Calculated properties

In2GaN3 (space group P-4m2) by hybrid DFT (HSE06) => a 3.398 Å, cell length c 14.55 Å, crystallographic density D_x 6.749 g/cm3, ⟨d_NN⟩ 2.064 Å
monoclinic CrCl2 (chromous chloride) (space group P2_1) by rVV10 => largest single-site spin moment (m_max) 3.463 Bohr magnetons; vs lab value: CrCl2 (Pnnm): ordered moment 3.68 μB (for Cr, 4.2 K)
tetragonal AgCaTe2 (space group P4/mmm) by DFT (r2SCAN) => density of states within about 0.2 eV of the Fermi energy 0.491 states/eV per atom, average Fermi velocity 5.255 10⁵ m/s
tetragonal Ge2Ta2Ti (space group P4/mbm) by TM (remark: doubtful: it includes the strain energy of another functional's geometry) => enthalpy of formation -0.57 eV per atom